glassy Ti0.74Nb0.2Ta0.06O2.13 by r²SCAN+rVV10 (remark: a learned potential made the glass) → density 4.43 g/cm³